Q: What does HSE give for Ge on Ga's site near the interface of Si3N4 on the polar faces of GaN (3.2 Å into the GaN from interface 1, the Ga face, (0001), of GaN against Si3N4) (remark: one site in one model; one charge is only metastable; this method missed its lab check)?
A: The transition level above valence band of GaN (+1/0) is 3.63 eV and the transition level above valence band of GaN (+1/-1) is 3.39 eV.

Q: What does HISS give for an N vacancy with added 2 H near the interface of Al2SiO5 on GaN(0001) (1.5 Å into the GaN from interface 1, the Ga face, (0001), of GaN against Al2SiO5) (remark: one site in one model; the defect moves or rebonds away from this site; includes a wider rearrangement of the stack; its depth differs with its charge; the same calculation in HSE06 missed its lab check)?
A: The transition level above valence band of GaN (+3/+1) is 2.29 eV.

Task: estimate the r²SCAN result for a near-interface V_Ga at HfO₂/GaN(0001) (d = 6.1 Å from interface 1 into GaN, (0001) Ga-face of GaN abutting HfO₂, NN: 4 N) (remark: one site in one model; not converged with the cell's size; an unsure charge correction; the same calculation in HSE06 missed its lab check).
Answer: transition level above valence band of GaN (-1/-2) 1.13 eV and transition level above valence band of GaN (-2/-3) 1.17 eV

Q: What does HSE give for a near-interface H_i at the GaN(0001)/pseudomorphic Al₀.₅Ga₀.₅N interface (2.4 Å into the Al0.5Ga0.5N from interface 1, the Ga face, (0001), of GaN against Al0.5Ga0.5N, bonded to 1 N at charge +1, bonded to 1 Al + 2 Ga at charge -1) (remark: one site in one model; a metastable level; this method missed its lab check)?
A: The transition level above valence band of GaN (0/-1) is 1.86 eV, the transition level below conduction band of GaN (0/-1) is 1.35 eV, the transition level above valence band of Al0.5Ga0.5N (0/-1) is 2.16 eV and the transition level below conduction band of Al0.5Ga0.5N (0/-1) is 1.98 eV.